DFT results

1. 4H-SiC (space group P63mc), Tc on Si's site, 4H polytype, charge 0, spin 1/2, on the quasi-cubic site of Si, about C1 symmetry, nucleus: Si with 4 C at 1.88 to 1.90 Å, 3.02 Å from the atom with the most spin: PBEsol on HSE06 geometries net spin on the atom (in its Voronoi cell) 0.019 electrons
2. C (space group Fd-3m), Ge on C's site next to interstitial C, charge +1, spin 1/2, about C1 symmetry, nucleus: C with 4 C at 1.47 to 1.58 Å, 2.24 Å from the atom with the most spin, mean of 2 alike: r²SCAN on HSE06 geometries net spin on the atom (in its Voronoi cell) 0.020 electrons
3. hexagonal La2O3 (space group P-3m1), Y on La's site next to Y on La's site, charge -1, spin 1/2, about C1 symmetry, nucleus: La with 7 O at 2.34 to 2.93 Å, 3.79 Å from the atom with the most spin: hybrid DFT (HSE06) (remark: the defect's images may have set the spin's place) net spin on the atom (in its Voronoi cell) 0.089 electrons, net s spin on the atom (in its PAW sphere) 0.001 electrons, net p spin on the atom (in its PAW sphere) 0.003 electrons, net d spin on the atom (in its PAW sphere) 0.039 electrons, net f spin on the atom (in its PAW sphere) 0.010 electrons
4. HfZrO4 (space group Pc), Al on Zr's site next to W on Hf's site, polar orthorhombic phase, Hf and Zr in alternate (001) planes, charge 0, spin 1/2, about C1 symmetry, nucleus: Zr with 7 O at 2.03 to 2.31 Å, 3.45 Å from the atom with the most spin: PBEsol on HSE06 geometries net spin on the atom (in its Voronoi cell) 0.003 electrons
5. Si, complex of a substitutional aluminum impurity and a substitutional tellurium impurity, charge 0, spin 1/2, about C3v symmetry, nucleus: Te with 3 Si at 2.62 Å and 1 Al at 2.69 Å, part of the defect, 2.62 Å from the atom with the most spin: PBEsol on HSE06 geometries (remark: the cell is far too small for this state) net spin on the atom (in its Voronoi cell) 0.028 electrons
6. GaP, chromium replacing gallium, charge 0, spin 3/2, about C3v symmetry, nucleus: P with 4 Ga at 2.36 to 2.37 Å, 5.93 Å from the atom with the most spin, mean of 6 alike: PBEsol on HSE06 geometries net spin on the atom (in its Voronoi cell) -0.009 electrons
7. ferroelectric orthorhombic HfO₂, scandium replacing hafnium, charge +1, spin 1, about C1 symmetry, nucleus: Sc with 7 O at 2.08 to 2.28 Å, part of the defect, 2.15 Å from the atom with the most spin: DD-PBE0 on HSE06 geometries (remark: a lower, rearranged state exists; the electron may be partly the host's own) net spin on the atom (in its Voronoi cell) -0.018 electrons
8. diamond-cubic Ge (space group Fd-3m), Al on Ge's site next to S on Ge's site, at the measured lattice, charge 0, spin 1/2, about C3v symmetry, nucleus: Ge with 4 Ge at 2.45 to 2.46 Å, 2.45 Å from the atom with the most spin, mean of 6 alike: hybrid DFT (HSE06) (remark: the cell is far too small for this state; sensitive to the k-mesh) net spin on the atom (in its Voronoi cell) 0.015 electrons, net s spin on the atom (in its PAW sphere) 0.001 electrons, net p spin on the atom (in its PAW sphere) 0.001 electrons, net d spin on the atom (in its PAW sphere) 0.002 electrons
9. α-quartz SiO2 (space group P3221), S on O's site next to a vacancy of Si, charge -1, spin 1/2, about C1 symmetry, nucleus: Si with 4 O at 1.62 to 1.83 Å and 1 S at 2.26 Å, 2.26 Å from the atom with the most spin: r²SCAN on HSE06 geometries (remark: this charge is never the stable one) net spin on the atom (in its Voronoi cell) 0.011 electrons
10. β-Si3N4 (space group P63/m), Se on N's site, charge +2, spin 1/2, on the N site with 3 Si at a mean 1.73 Å, about C3h symmetry, nucleus: Si with 4 N at 1.72 to 1.78 Å, 3.39 Å from the atom with the most spin, mean of 6 alike: r²SCAN on HSE06 geometries net spin on the atom (in its Voronoi cell) 0.001 electrons
11. rutile TiO2 (space group P42/mnm), Ag on Ti's site, charge 0, spin 1/2, about D2h symmetry, nucleus: Ti with 6 O at 1.90 to 2.01 Å, 3.6 Å from the atom with the most spin, mean of 4 alike: hybrid DFT (HSE06) (remark: this charge is never the stable one) net spin on the atom (in its Voronoi cell) 0.010 electrons, net p spin on the atom (in its PAW sphere) 0.001 electrons, net d spin on the atom (in its PAW sphere) 0.010 electrons
12. AlN, cobalt replacing aluminum, charge +1, spin 5/2, about C3v symmetry, nucleus: Co with 4 N at 1.90 Å, part of the defect and with the most spin: DD-PBE0 on HSE06 geometries net spin on the atom (in its Voronoi cell) 3.160 electrons
13. wurtzite GaN (space group P63mc), Ca on Ga's site next to Mn on Ga's site, charge -1, spin 2, about Cs symmetry, nucleus: Ga with 4 N at 1.91 to 1.97 Å, 3.22 Å from the atom with the most spin, mean of 2 alike: r²SCAN on HSE06 geometries net spin on the atom (in its Voronoi cell) 0.016 electrons
14. MgO, vanadium replacing magnesium, charge +1, spin 1, about D4h symmetry, nucleus: V with 6 O at 2.02 to 2.08 Å, part of the defect and with the most spin: PBEsol on HSE06 geometries net spin on the atom (in its Voronoi cell) 1.792 electrons
15. cassiterite (O₂Sn), nickel replacing tin, charge -2, spin 1, about D2h symmetry, nucleus: Ni with 6 O at 2.08 to 2.09 Å, part of the defect and with the most spin: r²SCAN on HSE06 geometries net spin on the atom (in its Voronoi cell) 1.706 electrons
16. cubic O₃Y₂, complex of nitrogen replacing oxygen and silicon replacing yttrium, charge -1, spin 1/2, on the Y site with 6 O at a mean 2.28 Å, about C1 symmetry, nucleus: Si with 3 O at 1.69 to 1.73 Å and 1 N at 1.74 Å, part of the defect, 3.77 Å from the atom with the most spin: hybrid DFT (HSE06) (remark: this charge is never the stable one) net spin on the atom (in its Voronoi cell) 0.005 electrons, net s spin on the atom (in its PAW sphere) 0.002 electrons, net p spin on the atom (in its PAW sphere) 0.002 electrons
17. HfO₄Si (space group No. 141), complex of titanium replacing hafnium and an oxygen monovacancy, charge -1, spin 1/2, about Cs symmetry, nucleus: Hf with 7 O at 2.09 to 2.27 Å, 3.63 Å from the atom with the most spin: DD-PBE0 on HSE06 geometries net spin on the atom (in its Voronoi cell) -0.001 electrons
18. theta-Al₂O₃ (space group No. 12), complex of hafnium replacing aluminum and magnesium replacing aluminum, charge -1, spin 1/2, on the Al site with 6 O at a mean 1.93 Å and the Al site with 6 O at a mean 1.93 Å, about C1 symmetry, nucleus: Hf with 6 O at 2.05 to 2.26 Å, part of the defect and with the most spin: r²SCAN on HSE06 geometries net spin on the atom (in its Voronoi cell) 0.405 electrons
19. InP, complex of magnesium replacing indium and a phosphorus monovacancy, charge +1, spin 1/2, about C3v symmetry, nucleus: In with 4 P at 2.55 to 2.59 Å, 4.02 Å from the atom with the most spin, mean of 6 alike: DD-PBE0 on HSE06 geometries (remark: this charge is never the stable one) net spin on the atom (in its Voronoi cell) 0.006 electrons
20. monoclinic O₂Zr, complex of chlorine replacing oxygen and yttrium replacing zirconium, charge +1, spin 1/2, on the O site with 3 Zr at a mean 2.09 Å, about C1 symmetry, nucleus: Cl with 2 O at 2.37 to 2.70 Å, 3 Zr at 2.47 to 3.03 Å and 1 Y at 2.74 Å, part of the defect, 2.37 Å from the atom with the most spin: r²SCAN on HSE06 geometries (remark: this charge is never the stable one) net spin on the atom (in its Voronoi cell) 0.147 electrons